* the reaction CHCCH* → CHCC* + H* on Co/Si-terminated CoSi2(110): optB88-vdW//rev-vdW-DF2 (remark: not checked against measurements) reaction energy E_rxn, non-interacting separate adsorbates 0.15 eV
* the reaction TaNBr* + H* → TaN* + HBr* on N-terminated ε-TaN(10-11): r2SCAN+rVV10//rev-vdW-DF2 (remark: this method puts whole depositions too far uphill) reaction energy E_rxn, non-interacting separate adsorbates 3.02 eV
* reaction CCHC* → CHC* + C* on Ru(0001) precovered with 3.9 CO per nm², A = 1.02 nm²: rev-vdW-DF2 (remark: not checked against measurements) reaction energy E_rxn, non-interacting separate adsorbates -0.16 eV
* hydroxylated m-ZrO₂(1̄11) with 4.5 bridging OH/nm², reaction O-H* + MoCl5 → O-MoCl4* + HCl at a full inhibitor layer of butanethiol (bound by BuSH + OH* → C4H9S* + H2O; 3.0 per nm²), supercell area of 1.33 nm²: rev-vdW-DF2//r2SCAN+rVV10 (remark: not checked against measurements) overall reaction energy, separated reactants to separated products -0.86 eV
* amorphous WO3 with 4.1 OH per nm² (a model of tungsten's native oxide), reaction [C2H5O]* + MoO2Cl2 → Cl* + [C2H5O]MoO2Cl at a full inhibitor layer of ethanol (bound by EtOH + OH* → C2H5O* + H2O; 3.4 per nm²), less one molecule per cell,, 1.46 nm² cell: HSE06-D3(BJ)//r2SCAN+rVV10 (remark: not checked against measurements; one patch of a glass that a learned potential made) energy of the adsorbed products relative to the separated reactants -0.64 eV, overall reaction energy, separated reactants to separated products 0.31 eV
* dissociation of Mo(NH₃)(PF₃)* into Mo(PF₃)* and NH₃* on Mo/N-terminated β-Mo₂N(001): optB88-vdW//rev-vdW-DF2 (remark: this method puts whole depositions too far uphill; the program warned about an electronic state) reaction energy E_rxn, non-interacting separate adsorbates -0.05 eV
* surface reaction SiN(ads) → N(ads) + Si(ads) on Al/Sc-terminated Al₃Sc(111): rev-vdW-DF2 (remark: not checked against measurements) reaction energy E_rxn, non-interacting separate adsorbates -0.17 eV
* dissociation of adsorbed (CH₃)₃CNH₂ into (CH₃)₃CNH* and H* on Si-terminated t-MoSi₂(112) (tetragonal): RPBE//rev-vdW-DF2 (remark: not checked against measurements) reaction energy E_rxn, non-interacting separate adsorbates -0.40 eV
* amorphous SiO2 with 4.1 OH per nm², reaction MoF6 → MoF5* + F* at a full inhibitor layer of bis(dimethylamino)dimethylsilane (bound by SiMe2(NMe2)2 + H* → SiC4H12N* + C2H7N; 2.1 per nm²), less one molecule per cell,, 1.45 nm² cell: r2SCAN+rVV10 (remark: not checked against measurements; a product has no bond to the surface, and might desorb; one patch of a glass that a learned potential made; the reference layer relaxed to a lower form; the slab has a lower form) energy of the adsorbed products relative to the separated reactants -0.78 eV
* amorphous Al3O3N, reaction Al-N + H2O → Al-OH + H-N of one molecule with one Al-N bond, at one 1.82 Å bond picked as typical, with the attacked Al bonded to 2 O and 2 N, and the leaving N to 4 Al at angles of 106°, 115° and 127° to the bond: rev-vdW-DF2 on r2SCAN+rVV10 geometries (remark: the same calculation in r2SCAN+rVV10 missed its lab check on reaction energies; a learned potential made the glass; other bonds change too; the search is unsure in glasses with a metal; the attacked bond doesn't fully break) E(product) − E(empty glass) − E(free molecule) 0.17 eV
* the reaction Ni(CH2CHCH2)2* → Ni(CH2CHCH2)* + CH2CHCH2* on Si-terminated NiSi2(111): optB88-vdW//rev-vdW-DF2 (remark: this method puts whole depositions too far uphill) reaction energy E_rxn, non-interacting separate adsorbates -0.49 eV
* Si(110), with one H on each top Si atom, reaction Si-H* + SiH3Cl → Si-SiH3* + HCl, 1.25 nm² cell: rev-vdW-DF2//r2SCAN+rVV10 (remark: not checked against measurements) energy of the adsorbed products relative to the separated reactants 0.50 eV, overall reaction energy, separated reactants to separated products 0.64 eV, desorption energy of the gaseous by-product 0.15 eV
* the reaction Ta(N(CH3)2)5* → Ta(CH3NCH2)(N(CH3)2)4* + H* on Si-terminated TaSi2(10-12): rev-vdW-DF2 (remark: this method puts whole depositions too far uphill) reaction energy E_rxn, non-interacting separate adsorbates -0.48 eV
* the reaction AlI3* → AlI2* + I* on Cu(111): RPBE//rev-vdW-DF2 (remark: this method puts whole depositions too far uphill) reaction energy E_rxn, non-interacting separate adsorbates -0.04 eV
* surface reaction PH(ads) → H(ads) + P(ads) on Al/Ni-terminated NiAl(110): r2SCAN+rVV10//rev-vdW-DF2 (remark: not checked against measurements) reaction energy E_rxn, non-interacting separate adsorbates -0.19 eV
* the reaction TiF* + H* → Ti* + HF* on Si/Ti-terminated C54-TiSi2(131) (axes a < b < c): rev-vdW-DF2 (remark: this method puts whole depositions too far uphill) reaction energy E_rxn, non-interacting separate adsorbates 1.94 eV